{"formula": "RbLiWO4", "sg": "I-4", "case": "(100) surface, 11.5 Å film", "xc": "SG4", "remark": "doubtful: it includes the strain energy of another functional's geometry", "surface energy per unit area [J/m^2]": 0.2}
{"formula": "rhombohedral Ni3Si4", "sg": "R-3m", "xc": "r²SCAN+rVV10", "DOS near EF (about ±0.4 eV) [states/eV per atom]": 0.298}